Computed values

When rhodium interstitial in amorphous Si3N4 (charge q = +1, average of all cells) is calculated with DFT-r2SCAN (remark: not checked against measurements; a learned potential made the glass; the guest binds to a flaw of the glass in some cells; a lower path may be missing), the barrier to migrate 10 Å from its lowest site is 3.76 eV.

When an added Cs atom in a-SiCN:H (H content 39 at.%) (charge q = +1, average of all cells) is calculated with DD-PBE0 on r2SCAN geometries (remark: not checked against measurements; the glass is a bond-switching model), the barrier to migrate 10 Å from its lowest site is 1.02 eV.